DD-r²SCAN gives a complex of substitutional Si on the Al site and a N vacancy in wurtzite aluminum nitride (total magnetic moment 1 μB for q = +1 and 0 μB for q = 0) (remark: such values missed their lab check) an emission linewidth at 0 K for electron capture by the +1 charge state of 0.53 eV and a photoluminescence linewidth at 0 K for recombination of a valence-band hole with the defect in charge state 0 of 0.55 eV.

DD-r²SCAN predicts that a complex of substitutional O on the N site and a N vacancy in β-silicon nitride (P6₃/m, #176) (N sites: CN = 3 to Si, d_avg = 1.73 Å, and CN = 3 to Si, d_avg = 1.74 Å, M = 1 μB (q = +1), 0 μB (q = 0)) (remark: one charge is never the lowest (negative U); such values missed their lab check) has an emission linewidth at 0 K for electron capture by the +1 charge state of 0.65 eV and a photoluminescence linewidth at 0 K for recombination of a valence-band hole with the defect in charge state 0 of 0.60 eV.

HSE06 gives a complex of substitutional W on the In site and a native O interstitial in InGaZnO₄ (IGZO) (P2/m, #10) (cations ordered, In site, first shell of 6 O with mean distance 2.19 Å, m_tot = 0 μB at q = +3 and 1 μB at q = +2, metastable (not lowest-energy) state at q = +2) (remark: one charge is never the lowest (negative U); such values missed their lab check) a photoluminescence linewidth at 0 K for recombination of a valence-band hole with the defect in charge state +2 of 0.40 eV.

HISS gives a complex of substitutional Al on the Ga site and a N vacancy in wurtzite gallium(III) nitride (total magnetic moment 1 μB for q = +2 and 0 μB for q = +1) (remark: one charge is never the lowest (negative U); the pair isn't bound at some charges; such values missed their lab check) an emission linewidth at 0 K for electron capture by the +2 charge state of 0.44 eV.

r²SCAN predicts that a complex of Si on the C site and O at an interstitial site in 4H-silicon carbide (P6₃mc, #186) (at the k site of C, total magnetic moment 1 μ_B for q = +3 and 0 μ_B for q = +2) (remark: one charge is never the lowest (negative U); one charge would lose its carrier to a band; such values missed their lab check) has an emission linewidth at 0 K for electron capture by the +3 charge state of 0.40 eV.

r²SCAN gives Cd on C's site in C (Fd-3m) (net spin 1 μB at charge -1 and 0 μB at charge -2) (remark: such values missed their lab check) an emission linewidth at 0 K for electron capture by the -1 charge state of 0.17 eV.

DD-r²SCAN predicts that vanadium (V, which isn't a vacancy) on Ga's site in β-Ga2O3 (C2/m) (on the Ga site with 4 O neighbours at a mean 1.84 Å, net spin 0 μB at charge +2 and 1 μB at charge +1, in a metastable form at charge +1) (remark: the host also self-traps holes; such values missed their lab check) has a photoluminescence linewidth at 0 K for recombination of a valence-band hole with the defect in charge state +1 of 0.62 eV.

DD-r²SCAN predicts that substitutional Hf on the Ga site in zincblende gallium(III) phosphide (F4̄3m, #216) (total magnetic moment 1 μB for q = 0 and 2 μB for q = -1) (remark: such values missed their lab check) has an emission linewidth at 0 K for electron capture by the 0 charge state of 0.11 eV and a photoluminescence linewidth at 0 K for recombination of a valence-band hole with the defect in charge state -1 of 0.11 eV.